{"formula": "Ga2Te2Se", "sg": "Cc", "xc": "r²SCAN+rVV10 and r²SCAN", "peak center of the strongest Raman line [cm⁻¹]": 127, "percentage of the total Raman spectral area in the strongest line": 47, "Raman scattering efficiency of the most intense mode [×10⁻⁹ per cm per sr]": 6900, "Raman efficiency summed over all modes [×10⁻⁹ per cm per sr]": 15000, "directionally averaged high-frequency permittivity": 8.19}